Simulation summary

formula, case, theory, remark, result
gaseous WFCl5, name: pentachlorofluorotungsten, ωB97X-D3(BJ), -, distance between the tungsten and fluorine atoms 1.850 Å; shortest distance from the central tungsten atom to a ligand chlorine atom 2.260 Å; longest W–Cl distance from the central atom to a ligand 2.274 Å; smallest ∠(Cl–W–Cl) 90 °; ∠(Cl–W–Cl)_max 177 °; smallest chlorine–tungsten–fluorine angle 89 °
gaseous WF4, name: tungsten tetrafluoride, ωB97X-D3(BJ), -, distance between the central W atom and a coordinating F atom 1.831 Å; smallest ∠(F–W–F) 91 °; ∠(F–W–F)_max 162 °
gas-phase reaction WCl5 + SiF(OSiH3)3 → WCl4F + SiCl(OSiH3)3, second reactant: a molecular model of a fluoride; surface modeled: silica, ωB97X-D3(BJ), -, d(W–F) of the new bond in the first product 1.82 Å; MBO of the newly formed W–F bond in product 1 1.09; Hirshfeld partial charge on the W atom of the first product 0.61 e; new Si–Cl bond length in the second product 2.06 Å; Mayer bond index for the Si-Cl bond formed in the second product 1.12; q_Hirshfeld(Si) at the reaction site in the second product 0.57 e
saddle point for the gas-phase WOF4 + BH3 → WH(O)F3 + BH2F ligand-exchange reaction, step 2 of 2 along the singlet reaction coordinate, ωB97X-D3(BJ), -, r(W–F) of the scissile bond 2.60 Å; MBO of the W–F bond that breaks in the reaction 0.09; r(B–H) of the scissile bond 2.58 Å; MBO of the B–H bond that breaks in the reaction 0.00; W–H separation for the bond created by the reaction 1.73 Å; MBO of the W–H bond that forms in the reaction 0.92
gas-phase reaction WF6 + cyclo[CH2SiH2CH2SiH2] → W(CH2SiH2CH2SiH2F)F5, second reactant: a molecular model of a carbosilane ring of two Si; surface modeled: a low-k organosilicate, ωB97X-D3(BJ), -, interatomic distance of the former W–F bond in the product 4.46 Å; Mayer bond order of the broken W-F bond in the product 0.00; newly formed W–C bond distance in the product 2.08 Å; Mayer bond order of the new W-C bond in the product 1.10; newly formed Si–F bond distance in the product 1.61 Å; Mayer bond order of the new Si-F bond in the product 1.03
the gas-phase ligand exchange WF6 + Zn(C2H5)2 → W(C2H5)F5 + Zn(C2H5)F, -, ωB97X-D3(BJ), -, reacting W-F bond length in reactant 1 1.84 Å; Mayer bond order of the reacting W-F bond in the first reactant 1.09; atomic charge of W in the first reactant from Hirshfeld population analysis 0.99 e; second reactant's reacting Zn–C bond length 1.96 Å; Mayer bond order in reactant 2 of the Zn–C bond involved in the reaction 0.97; Hirshfeld charge at the Zn center of the second reactant 0.48 e
gaseous WF3⁺, "singlet, cation of: tungsten trifluoride", ωB97X-D3(BJ), a ground state's spin is unsure, distance between the central W atom and a coordinating F atom 1.777 Å; smallest ∠(F–W–F) 116 °; ∠(F–W–F)_max 124 °
saddle point of the gas-phase WF6 + (CH3)2NNH2 → W(CH3N(CH3)NH)F5 + HF protolysis step, reaction path with spin multiplicity 1, ωB97X-D3(BJ), -, breaking W–F bond length 2.24 Å; Mayer bond order of the scissile tungsten–fluorine bond 0.44; breaking H–N bond length 1.24 Å; Mayer bond order of the scissile hydrogen–nitrogen bond 0.47; W-N distance (forming bond) 2.12 Å; Mayer bond order of the incipient W···N bond 1.21